Simulation summary

formula	symmetry	theory	elastic stiffness c44 [GPa]	Poisson's ratio (Hill)	polycrystalline longitudinal sound velocity [km s⁻¹]	transverse sound velocity vt of the polycrystalline aggregate [km s⁻¹]	ΘD (elastic) [K]
IrCoNiSi6	I4mm	PET-OMat-S (machine-learned potential)	56.88	0.365	5.835	2.690	375.6